First-principles data

According to r2SCAN, a (10-10) film of Hf2AlB6 (about 9 Å thick ({11-20} on the underlying hexagonal axes), with Ti for the outermost Hf) has a work function of 4.68 eV.
At the PBEsol level, a (001) slab of Sc-Ta compound Sc₈Ta (I4/mmm, No. 139) (9.0 Å thin film) shows a work function of 3.20 eV.
According to HSE06, a (110) slab of tantalum molybdenum carbide (Ta₃Mo₃C₄) (P4mm, No. 99) (6.6 Å thin film) has a work function of 3.97 eV.
According to r²SCAN+SOC, a (001) slab of Sc-Hf-Zr compound ScHfZr₂ (Pnma, No. 62) (6.4 Å thin film) has a work function of 3.20 eV.
According to HISS, a (112̄0) slab of Co-Cu compound Co₅Cu (P6̄m2, No. 187) (6.2 Å thin film) (remark: doubtful: the run may have ended in a false, metastable or unconverged electronic or spin state) has a work function of 4.24 eV.
According to HSE06, the (110) surface of Nb3Au (P4/mmm) (11.9 Å film) has a work function of 4.42 eV.
According to AM05, a face-centered cubic Ru(110) slab (8.0 Å thin film) has a work function of 3.96 eV. Experimentally, Ru (P63/mmc) has a work function of 4.6 eV (polycrystal).
At the PBEsol level, a (110) slab of cerium silicide (CeSi₂) (I4₁/amd, No. 141) (5.7 Å thin film) shows a work function of 3.66 eV.
According to HSE12s, a (10-10) film of Hf2Si (about 12 Å thick, with Ta for the outermost Hf) has a work function of 4.16 eV.
At the r2SCAN level, a (112̄0) slab of Co-Ni-Sn compound CoNiSn₄ (R3̄m, No. 166) (8.7 Å thin film) shows a work function of 4.62 eV.
At the PBEsol level, a clinopyroxene NaFeGe₂O₆(001) slab (7.9 Å thin film) (remark: not the ground state) shows a work function of 6.13 eV.
According to vdW-DF-cx, a (110) slab of palladium telluride (Pd₅Te) (C2/m, No. 12) (9.2 Å thin film) has a work function of 4.91 eV.
At the r²SCAN+D3(BJ) level, a free-standing 2D crystal of tantalum tungsten selenide (Ta₃WSe₈) (Cm, No. 8) (2 ML) shows a work function of 5.48 eV.
At the PBEsol level, a (010) slab of Pt-Cu compound Pt₇Cu₄ (P1̄, No. 2) (13.8 Å thin film) shows a work function of 5.25 eV.
According to WC, a (101) slab of Ca-Co-Sn compound CaCo₂Sn₂ (I4/mmm, No. 139) (7.8 Å thin film) (remark: doubtful) has a work function of 3.90 eV.
At the r2SCAN level, the (100) surface of La5NiTe2 (Pbam) (4.0 Å film) shows a work function of 2.71 eV.
At the r²SCAN+rVV10 level, a (001) slab of hafnium platinum germanide (HfPtGe) (Pnma, No. 62) (15.3 Å thin film) shows a work function of 4.35 eV.
At the BLYP level, a NbW₂Ge₂Si₄(110) slab (I4mm, No. 107) (4.6 Å thin film) shows a work function of 3.96 eV.
At the r2SCAN level, the (010) surface of WRhPt3Ni (Cmcm) (14.0 Å film) shows a work function of 4.85 eV.
According to MS-PBEl, a (010) slab of Ti-Au-Al compound Ti₃AuAl₂ (Cmmm, No. 65) (5.9 Å thin film) has a work function of 3.91 eV.
According to r2SCAN, a (010) slab of yttrium niobium oxide (YNb₂O₆) (C2/m, No. 12) (5.7 Å thin film) has a work function of 3.04 eV.
At the PBEsol level, a (010) slab of La-Ir-Ga compound La₅IrGa₂ (Pbam, No. 55) (12.1 Å thin film) shows a work function of 2.71 eV.
At the r2SCAN level, a Cu3Au-type PtCu₃(111) slab (10.6 Å thin film) shows a work function of 5.02 eV.
According to rMS-RPBEl, a (110) slab of Ta-Mo compound Ta₂Mo (I4/mmm, No. 139) (4.5 Å thin film) has a work function of 4.41 eV.